{"compound": "ordered CrTe1.5Se0.5", "space_group": "P2_1, monoclinic", "method": "PBEsol", "energy of mixing from CrSe2 and CrTe2 in the Pa-3 structure [meV/atom]": 19.84, "Poisson's ratio (Hill average)": 0.235, "longitudinal speed of sound in a polycrystal [km/s]": 4.309, "transverse speed of sound in a polycrystal [km/s]": 2.537, "elastic Debye temperature [K]": 300.5}